First-principles data

* a-SiO2 with 4.1 surface OH sites per nm², band of the Ru-C stretch of CH bonded to two C and Ru (the lower in wavenumber of 2 such; one mode per cell) at the reacting site before the step O-H* + O-Ru(EtCp)* → (O)2Ru* + EtCpH (earlier: Ru(EtCp)(dmpd) binds at O-H and loses dmpd as Hdmpd; dmpd = 2,4-dimethylpentadienyl), 1.5 nm² cell: PBEsol (remark: one small patch, and a learned potential made the glass) average interatomic distance in the bonds that stretch 2.106 angstrom